At the TASK level, Mo_Al near the a-Al2O3/monolayer MoS2 interface (5.0 Å from interface 1 in a-Al2O3, coordinated by 4 O) (remark: one site in one model; one charge is only metastable; the glass itself may hold the carrier; includes a wider rearrangement of the stack; not converged with the cell's size; the same calculation in HSE06 missed its lab check) shows a +3/+2 transition energy above the valence-band top of single-layer MoS2 of -0.05 eV.